Crystal; Space group; Theory; d_avg (O site to first-shell neighbours) [Å]
NiPO3; C2/m; rev-vdW-DF2; 1.566